{"formula": "LaInAlGe2", "sg": "P3m1", "xc": "WC", "electronic density of states near the Fermi level (within about 0.2 eV) [states/eV per atom]": 0.395}
{"formula": "TaMo5", "sg": "P-1", "xc": "HSE12s", "calculated energy band gap [eV]": 0.0}